First-principles data

Within PBEsol+DMFT, a monoclinic Mn2La2CGe2(010) slab [C2/m] (8.2 Å film) is found to have a largest lasting moment of a d shell in the paramagnet of 2.731 μB and a largest instantaneous moment of a d shell of 3.078 μB. A15 Nb3Te was studied in PBEsol+DMFT, where its largest lasting moment of a d shell in the paramagnet equals 0.059 μB, its largest instantaneous moment of a d shell equals 1.736 μB and its mass enhancement of the quasiparticles equals 1.100. Manganese incorporated on the cobalt sublattice (MnCo) (next to 4 Co and 4 Ir) in cubic GaCo2Ir [F-43m] (6.25% Mn) was studied in PBEsol+DMFT, where its largest lasting moment of a d shell in the paramagnet equals 3.488 μB and its largest instantaneous moment of a d shell equals 3.671 μB. Within PBEsol+DMFT, monoclinic NbAlO4 is found to have a largest lasting moment of a d shell in the paramagnet of 0.024 μB and a largest instantaneous moment of a d shell of 1.371 μB. Nb2FeB2 [P4/mbm] was studied in PBEsol+DMFT, where its largest lasting moment of a d shell in the paramagnet equals 1.478 μB and its largest instantaneous moment of a d shell equals 2.121 μB. Within PBEsol+DMFT, tetragonal NiCrBaAs2 [I-4m2] is found to have a largest lasting moment of a d shell in the paramagnet of 2.223 μB and a largest instantaneous moment of a d shell of 2.942 μB. Within PBEsol+DMFT, iron incorporated on the cobalt sublattice (FeCo) in cubic CoLaSrH6 [F-43m] (1 in 8) is found to have a largest lasting moment of a d shell in the paramagnet of 0.569 μB and a largest instantaneous moment of a d shell of 1.452 μB. Within PBEsol+DMFT, P substituting for S in Rb2CoS2 [Ibam] (12.5% P) (remark: not the ground state) is found to have a largest lasting moment of a d shell in the paramagnet of 2.028 μB and a largest instantaneous moment of a d shell of 2.157 μB. Within PBEsol+DMFT, tetragonal VCo2Ge2 [I4/mmm] is found to have a largest lasting moment of a d shell in the paramagnet of 2.375 μB and a largest instantaneous moment of a d shell of 2.867 μB. an orthorhombic Pd3K2Te4(001) slab [Fmmm] (6.7 Å film) was studied in PBEsol+DMFT, where its largest lasting moment of a d shell in the paramagnet equals 0.010 μB and its largest instantaneous moment of a d shell equals 0.710 μB. rhombohedral VZr2Ta3Hf3 [R3] was studied in PBEsol+DMFT, where its largest lasting moment of a d shell in the paramagnet equals 0.458 μB, its largest instantaneous moment of a d shell equals 1.919 μB and its mass enhancement of the quasiparticles equals 1.074. tetragonal PdNiBaP4 [I-4m2] was studied in PBEsol+DMFT, where its largest lasting moment of a d shell in the paramagnet equals 0.077 μB, its largest instantaneous moment of a d shell equals 0.977 μB and its mass enhancement of the quasiparticles equals 1.100.